the RPA on formation and cohesion (on r2SCAN's orbitals) run on ScFe6Ga6 (Immm) finished: cohesive energy by the RPA = 3.83 eV per atom, formation energy by the RPA = -0.322 eV per atom
the RPA on formation and cohesion (on r2SCAN's orbitals) run on tetragonal silver indium sulfide finished: cohesive energy by the RPA = 3.21 eV per atom
the RPA on formation and cohesion (on r2SCAN's orbitals) run on Hf3S4 (Cmmm) finished: cohesive energy by the RPA = 5.85 eV per atom, formation energy by the RPA = -1.57 eV per atom
the RPA on formation and cohesion (on r2SCAN's orbitals) run on Sr2Ga3 (Cmcm) finished: cohesive energy by the RPA = 2.75 eV per atom, formation energy by the RPA = -0.499 eV per atom